Calculated properties

G0W0 with spin-orbit coupling run on ReHgO4 (P-1) finished: computed VBM–CBM gap = 4.21 eV
r²SCAN run on MoMg2SrN4 (I-42m) finished: computed Kane parameter Ep for the transition across the lowest direct bandgap = 0.94 eV